- stannite Cu2ZnSiTe4, substitutional Cr impurity at the Zn site (Cr(Zn)), 1/4 substitution: PBEsol+DMFT largest lasting moment of a d shell in the paramagnet 4.600 μB, largest instantaneous moment of a d shell 4.648 μB